{"formula": "Lu6In2O", "sg": "Fm-3m", "case": "-1% biaxial strain in the (001) plane", "xc": "r²SCAN", "density of states within about 0.2 eV of the Fermi level [states/eV per atom]": 0.892, "energy relative to the unstrained cell [meV/atom]": 2.142, "mean in-plane stress, positive in tension [GPa]": -1.342}
{"formula": "Hf2NbGe2", "sg": "P4/mbm", "xc": "DFT-LDA", "density of states within about 0.2 eV of the Fermi level [states/eV per atom]": 0.468}